Computed values

When aqueous Si–Si hydrolysis of the silicon model cluster Si(SiH$_3$)(OH)F–SiH$_3$ (microsolvated by 3 additional waters, in pure water, associative channel, not the lowest located) is calculated with PBE0-D3(BJ)/SMD//B3LYP-D4 (remark: this method missed its lab check), the Gibbs free energy of activation ΔG‡ at 25 °C for the greatest climb from the reactants or any previously reached minimum is 81.6 kJ mol⁻¹. When the aqueous cleavage of the B-O bond of [B(OH)2(OOH)-OH]⁻ by H2O2 (keeping its O-O bond) (3 extra explicit H2O, [etchant] = 1 M, dissociative mechanism) is calculated with LC-ωPBE-D3(BJ)/SMD//B3LYP-D4 (remark: this method missed its lab check), the Gibbs free energy of activation ΔG‡ at 25 °C for the greatest climb from the reactants or any previously reached minimum is 73.6 kJ mol⁻¹ and the log10 of the pseudo-first-order Eyring rate constant per bond in s⁻¹ at 25 °C and 1 mol/L etchant is -0.1. We ran LC-ωPBE-D3(BJ)/SMD//B3LYP-D4 on Si–N bond cleavage in the silicon nitride cluster model Si(NH$_2$)$_3$-NH$_2$ by HF with H$_3$PO$_4$ in aqueous solution (explicit solvation by 3 extra waters, 1 molar etchant in preassociated form, associative channel, distinct from the lowest channel identified) (remark: this method missed its lab check; ωB97M-V's Si-N barriers are far below those from measured etch rates) and found that its Gibbs free energy of activation ΔG‡ at 25 °C for the greatest climb from the reactants or any previously reached minimum is 115.2 kJ mol⁻¹. We ran LC-ωPBE-D3(BJ)/SMD//B3LYP-D4 on the aqueous cleavage of the Si-N bond of Si(NH2)2(OH)-NH2 (a cluster model of silicon nitride) by acid hydrolysis with H3O⁺ (3 further explicit waters, etchant at 1 mol/L, associative path) (remark: this method missed its lab check; ωB97M-V's Si-N barriers are far below those from measured etch rates) and found that its Gibbs free energy of activation ΔG‡ at 25 °C for the greatest climb from the reactants or any previously reached minimum is 38.7 kJ mol⁻¹ and its log10 of the pseudo-first-order Eyring rate constant per bond in s⁻¹ at 25 °C and 1 mol/L etchant is 6.0. When the reaction of the OH⁻ anion with Si(CH$_3$)(OH)$_2$–NHSiH$_3$ (model compound for SiCN) that cleaves the Si–N linkage in water (with 3 extra explicit water molecules and 1 M etchant, via an associative route other than the lowest route identified) is calculated with r²SCAN-D4/SMD//B3LYP-D4 (remark: this method missed its lab check; ωB97M-V's Si-N barriers are far below those from measured etch rates), the Gibbs free energy of activation ΔG‡ at 25 °C for the greatest climb from the reactants or any previously reached minimum is 59.4 kJ mol⁻¹. When the aqueous cleavage of the Hf-O bond of Hf(OH)3-OTi(OH)3 (a cluster model of doped or mixed HfO2) by OH⁻ (3 further explicit waters, etchant at 1 mol/L, hydrolysis) is calculated with ωB97M-V/C-PCM//B3LYP-D4 (remark: this method missed its lab check; the metal has fewer neighbors than in many solids, so may react far more easily than its film; the metal may hold too few waters; ωB97M-V's barriers on metals are below measured ones; forms with a further bridge, which can be much lower, were left out), the Gibbs free energy of activation ΔG‡ at 25 °C for the greatest climb from the reactants or any previously reached minimum is 84.1 kJ mol⁻¹ and the log10 of the pseudo-first-order Eyring rate constant per bond in s⁻¹ at 25 °C and 1 mol/L etchant is -1.9. We ran ωB97M-V/C-PCM//B3LYP-D4 on the wet-etch reaction in which aqueous OH⁻ breaks the Si-Si bond of silicon modeled as a SiHF$_2$-SiH$_3$ cluster (associative attack at 1 molar etchant, with 3 more water molecules included explicitly) (remark: this method missed its lab check) and found that its Gibbs free energy of activation ΔG‡ at 25 °C for the greatest climb from the reactants or any previously reached minimum is 40.8 kJ mol⁻¹ and its log10 of the pseudo-first-order Eyring rate constant per bond in s⁻¹ at 25 °C and 1 mol/L etchant is 5.7. We ran LC-ωPBE-D3(BJ)/SMD//B3LYP-D4 on the aqueous oxidation of the Si-Si bond of Si(OH)F2-SiH3 (a cluster model of silicon) by HO2⁻ (3 further explicit waters, etchant at 1 mol/L, multistep oxidation) (remark: this method missed its lab check) and found that its Gibbs free energy of activation ΔG‡ at 25 °C for the greatest climb from the reactants or any previously reached minimum is 45.0 kJ mol⁻¹ and its log10 of the pseudo-first-order Eyring rate constant per bond in s⁻¹ at 25 °C and 1 mol/L etchant is 4.9. We ran r²SCAN-D4/SMD//B3LYP-D4 on the aqueous cleavage of the Si-N bond of Si(NH2)3-NHSi(CH3)3 (a cluster model of SiCN) by HF (3 further explicit waters, etchant at 1 mol/L, associative path) (remark: this method missed its lab check; probably overstates the barrier, as another protonated group would leave first; ωB97M-V's Si-N barriers are far below those from measured etch rates) and found that its Gibbs free energy of activation ΔG‡ at 25 °C for the greatest climb from the reactants or any previously reached minimum is 43.9 kJ mol⁻¹ and its log10 of the pseudo-first-order Eyring rate constant per bond in s⁻¹ at 25 °C and 1 mol/L etchant is 5.1. When Si–C bond cleavage in the SiC or SiCO cluster model Si(OH)$_3$-CH$_2$SiH$_3$ by HF in aqueous solution (microsolvated by 3 extra waters, 1 mol/L etchant, direct reaction without forming an adduct, not the most favorable path found) is calculated with DLPNO-CCSD(T)/CBS//B3LYP-D4 plus ωB97M-V/SMD solvation (remark: this method missed its lab check), the Gibbs free energy of activation ΔG‡ at 25 °C for the greatest climb from the reactants or any previously reached minimum is 179.1 kJ mol⁻¹. When Si(CH$_3$)$_2$(OH)–OSi(OH)$_3$ + HF·H$_3$O⁺ (aqueous Si–O cleavage, low-k OSG cluster model) (explicit solvation by 3 extra waters, 1 molar etchant in preassociated form, associative channel, distinct from the lowest channel identified) is calculated with LC-ωPBE-D3(BJ)/SMD//B3LYP-D4 (remark: this method missed its lab check), the Gibbs free energy of activation ΔG‡ at 25 °C for the greatest climb from the reactants or any previously reached minimum is 89.0 kJ mol⁻¹. When the cleavage of the Si–C bond in Si(OH)$_3$-CH$_2$SiH$_3$ (model cluster for SiC or SiCO) by aqueous F⁻ (associative attack at 1 molar etchant, with 3 more water molecules included explicitly) is calculated with ωB97M-V/C-PCM//B3LYP-D4 (remark: this method missed its lab check), the Gibbs free energy of activation ΔG‡ at 25 °C for the greatest climb from the reactants or any previously reached minimum is 125.6 kJ mol⁻¹ and the log10 of the pseudo-first-order Eyring rate constant per bond in s⁻¹ at 25 °C and 1 mol/L etchant is -9.2. When the aqueous cleavage of the Si-C bond of Si(NH2)3-CH2SiH3 (a cluster model of SiCN) by F⁻ (3 further explicit waters, etchant at 1 mol/L, associative path) is calculated with DLPNO-CCSD(T)/CBS//B3LYP-D4 plus ωB97M-V/SMD solvation (remark: this method missed its lab check), the Gibbs free energy of activation ΔG‡ at 25 °C for the greatest climb from the reactants or any previously reached minimum is 148.9 kJ mol⁻¹ and the log10 of the pseudo-first-order Eyring rate constant per bond in s⁻¹ at 25 °C and 1 mol/L etchant is -13.3. When the aqueous oxidation of the Si-H bond of Si-H on the dimer of a nine-atom cage cut from Si(100) and capped with H (a cluster model of silicon) by H2O2 (1 M etchant plus 3 more explicit water molecules, one-step oxidation channel, not the lowest channel identified) is calculated with ωB97M-V/SMD//B3LYP-D4 (remark: this method missed its lab check; probably too high, as this functional overestimates saddles with a long O-O bond), the Gibbs free energy of activation ΔG‡ at 25 °C for the greatest climb from the reactants or any previously reached minimum is 175.4 kJ mol⁻¹. When the wet-etch step in which aqueous OH⁻ breaks the Si-O bond of SiH$_3$-OSiH$_3$ (a cluster representing HSQ) (associative attack at 1 molar etchant, with 3 more water molecules included explicitly) is calculated with ωB97M-V/SMD//B3LYP-D4 (remark: this method missed its lab check; rough, as its top isn't a saddle), the Gibbs free energy of activation ΔG‡ at 25 °C for the greatest climb from the reactants or any previously reached minimum is 37.3 kJ mol⁻¹ and the log10 of the pseudo-first-order Eyring rate constant per bond in s⁻¹ at 25 °C and 1 mol/L etchant is 6.3. We ran ωB97M-V/C-PCM//B3LYP-D4 on the rupture of the Ge–H bond of the Ge model cluster GeH(GeH$_3$)$_2$–H by NH$_3$(aq) (microsolvated by 3 extra waters, 1 mol/L etchant, direct reaction without forming an adduct, not the most favorable path found) (remark: this method missed its lab check; ωB97M-V's barriers for Ge and SiGe are far above those from measured etch rates) and found that its Gibbs free energy of activation ΔG‡ at 25 °C for the greatest climb from the reactants or any previously reached minimum is 195.5 kJ mol⁻¹.